Computed values

Compound & Symmetry & Case & Method & Remark & Result & measured \\
\hline
ordered ScSe$_{0.2}$S$_{0.8}$ & Immm, #71 & -1.5% uniaxial strain along [100] & HSE06 & - & DOS near E$_{F}$ (about ±0.2 eV) 0.439 states/eV per atom; E(ε) − E(0) 1.055 meV atom⁻¹; applied uniaxial stress (σ > 0 for tension) -1.360 GPa & - \\
USeAs & P4/nmm, #129 & - & r2SCAN & - & DOS near E$_{F}$ (about ±0.2 eV) 0.706 states/eV per atom; spin polarisation near the Fermi level 81.47 %; largest local spin magnetic moment μ$_{spin}$ 2.419 Bohr magnetons & ordered moment = 1.5 μB (ZrSiS type, for U) \\
Nb$_{3}$B$_{4}$ & Immm, #71 & +1% biaxial strain in the (100) plane & HSE12s & - & DOS near E$_{F}$ (about ±0.2 eV) 0.266 states/eV per atom; E(ε) − E(0) 4.248 meV atom⁻¹; average in-plane stress (tensile positive) 6.495 GPa & - \\
Pd$_{3}$In & Fm$\bar{3}$m, #225 & - & PBEsol & - & DOS near E$_{F}$ (about ±0.2 eV) 0.400 states/eV per atom; ⟨v$_{F}$⟩ 6.685 10⁵ m/s & - \\
Lu$_{2}$O$_{2}$Cl$_{5}$ & Cmmm, #65 & on the lattice of U2O2Cl5 & HSE06 & - & DOS near E$_{F}$ (about ±0.2 eV) 0.912 states/eV per atom & - \\
WPd3Cu2 & P4/mmm & - & TASK & - & DOS near E$_{F}$ (about ±0.2 eV) 0.501 states/eV per atom & - \\
Mg$_{2}$Nb$_{2}$Sc & I4/mmm, #139 & - & optPBE-vdW & doubtful & DOS near E$_{F}$ (about ±0.2 eV) 0.875 states/eV per atom & - \\
YLu$_{2}$Cu$_{3}$ & P4/mmm, #123 & on the lattice of YLu2Au3 & r2SCAN & - & DOS near E$_{F}$ (about ±0.2 eV) 0.542 states/eV per atom & - \\
Mo2TiSe3Te3 & P3m1 & - & HSE06 & - & DOS near E$_{F}$ (about ±0.2 eV) 0.235 states/eV per atom & - \\
Ba$_{2}$IrCuIn$_{4}$ & Amm2, #38 & - & LDA & - & DOS near E$_{F}$ (about ±0.2 eV) 0.548 states/eV per atom & - \\
Mo$_{3}$Ru$_{2}$ & R$\bar{3}$m, #166 & - & HISS & - & DOS near E$_{F}$ (about ±0.2 eV) 0.592 states/eV per atom & - \\
Pd2Pt2Al & I4/mmm & - & r2SCAN & - & DOS near E$_{F}$ (about ±0.2 eV) 0.904 states/eV per atom & - \\
MgScIr$_{4}$ & F$\bar{4}$3m, #216 & -0.5% uniaxial strain along [111] & PBEsol & - & DOS near E$_{F}$ (about ±0.2 eV) 0.892 states/eV per atom; E(ε) − E(0) 0.380 meV atom⁻¹; applied uniaxial stress (σ > 0 for tension) -1.514 GPa & - \\
Cd$_{4}$Sb$_{2}$Se & I4/mmm, #139 & on the lattice of Cd4Sb2S & r2SCAN+D3(BJ)-ATM+SOC & - & DOS near E$_{F}$ (about ±0.2 eV) 0.370 states/eV per atom & - \\
TaWMo$_{4}$CuIr & Pmm2, #25 & +1% biaxial strain in the (010) plane & r2SCAN & doubtful: the average over energy may be far from the value at the Fermi level itself, and can even change the other way & DOS near E$_{F}$ (about ±0.2 eV) 1.091 states/eV per atom & - \\
rock-salt TaC & Fm-3m & +1.6% uniaxial strain along [110] & MGGAC & - & DOS near E$_{F}$ (about ±0.2 eV) 0.296 states/eV per atom; ⟨v$_{F}$⟩ 10.11 10⁵ m/s & - \\